CdGaPS (space group R3m)
functional: r2SCAN meta-GGA
u_rms of S along c at 298 K: 0.089 Å
root-mean-square displacement of sulfur perpendicular to the c axis at 298 K: 0.109 Å

KNd2NbO6 (space group C2/m)
functional: r2SCAN meta-GGA
rms displacement of Nb along the a axis at 298 K: 0.064 Å
RMS atomic displacement (Nb, b axis, 298 K): 0.064 Å
u_rms of Nb along c at 298 K: 0.061 Å
rms displacement of O along the a axis at 298 K: 0.084 Å
RMS atomic displacement (O, b axis, 298 K): 0.085 Å
u_rms of O along c at 298 K: 0.090 Å

La3BeAlS7 (space group P63)
functional: r2SCAN meta-GGA
u_rms of La along c at 298 K: 0.107 Å
root-mean-square displacement of lanthanum perpendicular to the c axis at 298 K: 0.089 Å
u_rms of Be along c at 298 K: 0.093 Å
root-mean-square displacement of beryllium perpendicular to the c axis at 298 K: 0.106 Å
u_rms of Al along c at 298 K: 0.085 Å
root-mean-square displacement of aluminum perpendicular to the c axis at 298 K: 0.091 Å

Li2BaCaP2 (space group P-3m1)
functional: r2SCAN meta-GGA
u_rms of P along c at 298 K: 0.115 Å
root-mean-square displacement of phosphorus perpendicular to the c axis at 298 K: 0.088 Å

Ba2HfTiO6 (space group P4mm)
functional: r2SCAN meta-GGA
u_rms of Ba along c at 298 K: 0.077 Å
root-mean-square displacement of barium perpendicular to the c axis at 298 K: 0.074 Å
u_rms of Hf along c at 298 K: 0.051 Å
root-mean-square displacement of hafnium perpendicular to the c axis at 298 K: 0.054 Å
u_rms of Ti along c at 298 K: 0.067 Å
root-mean-square displacement of titanium perpendicular to the c axis at 298 K: 0.059 Å

C2H5N3OS (space group P21/c)
functional: r²SCAN+rVV10
rms displacement of C along the a axis at 298 K: 0.137 Å
RMS atomic displacement (C, b axis, 298 K): 0.163 Å
u_rms of C along c at 298 K: 0.151 Å
rms displacement of H along the a axis at 298 K: 0.188 Å
RMS atomic displacement (H, b axis, 298 K): 0.228 Å
u_rms of H along c at 298 K: 0.238 Å

Ba2AlTaO6 (space group R-3m)
functional: r2SCAN meta-GGA
u_rms of O along c at 298 K: 0.078 Å
root-mean-square displacement of oxygen perpendicular to the c axis at 298 K: 0.080 Å

SrPtSbO6 (space group P312)
functional: r2SCAN meta-GGA
u_rms of O along c at 298 K: 0.099 Å
root-mean-square displacement of oxygen perpendicular to the c axis at 298 K: 0.092 Å

CuBe2GaTe4 (space group I-42m)
functional: r²SCAN+rVV10
u_rms of Te along c at 298 K: 0.090 Å
root-mean-square displacement of tellurium perpendicular to the c axis at 298 K: 0.090 Å

MnTiGeO6 (space group P42nm)
functional: r²SCAN+U
u_rms of O along c at 298 K: 0.059 Å
root-mean-square displacement of oxygen perpendicular to the c axis at 298 K: 0.069 Å

pseudobrookite-type FeTi2O5
functional: r²SCAN+U
rms displacement of Fe along the a axis at 298 K: 0.084 Å
RMS atomic displacement (Fe, b axis, 298 K): 0.071 Å
u_rms of Fe along c at 298 K: 0.074 Å
rms displacement of Ti along the a axis at 298 K: 0.064 Å
RMS atomic displacement (Ti, b axis, 298 K): 0.067 Å
u_rms of Ti along c at 298 K: 0.070 Å

Na3AgS2 (space group Ibam)
functional: r2SCAN meta-GGA
rms displacement of Na along the a axis at 298 K: 0.142 Å
RMS atomic displacement (Na, b axis, 298 K): 0.146 Å
u_rms of Na along c at 298 K: 0.138 Å
rms displacement of Ag along the a axis at 298 K: 0.135 Å
RMS atomic displacement (Ag, b axis, 298 K): 0.131 Å
u_rms of Ag along c at 298 K: 0.236 Å

Cu2CdO4 (space group I41/a)
functional: r2SCAN meta-GGA
u_rms of Cu along c at 298 K: 0.058 Å
root-mean-square displacement of copper perpendicular to the c axis at 298 K: 0.069 Å
u_rms of Cd along c at 298 K: 0.077 Å
root-mean-square displacement of cadmium perpendicular to the c axis at 298 K: 0.079 Å
u_rms of O along c at 298 K: 0.070 Å
root-mean-square displacement of oxygen perpendicular to the c axis at 298 K: 0.086 Å

BaMg2Al2N4 (space group Cm)
functional: r2SCAN meta-GGA
rms displacement of Ba along the a axis at 298 K: 0.075 Å
RMS atomic displacement (Ba, b axis, 298 K): 0.072 Å
u_rms of Ba along c at 298 K: 0.078 Å
rms displacement of Mg along the a axis at 298 K: 0.073 Å
RMS atomic displacement (Mg, b axis, 298 K): 0.064 Å
u_rms of Mg along c at 298 K: 0.074 Å

CaMg2MnSe4 (space group I4/mmm)
functional: r2SCAN meta-GGA
u_rms of Ca along c at 298 K: 0.100 Å
root-mean-square displacement of calcium perpendicular to the c axis at 298 K: 0.090 Å
u_rms of Mg along c at 298 K: 0.112 Å
root-mean-square displacement of magnesium perpendicular to the c axis at 298 K: 0.126 Å
u_rms of Mn along c at 298 K: 0.094 Å
root-mean-square displacement of manganese perpendicular to the c axis at 298 K: 0.137 Å

CaGa2S4 (space group Cccm)
functional: r2SCAN meta-GGA
rms displacement of S along the a axis at 298 K: 0.093 Å
RMS atomic displacement (S, b axis, 298 K): 0.104 Å
u_rms of S along c at 298 K: 0.101 Å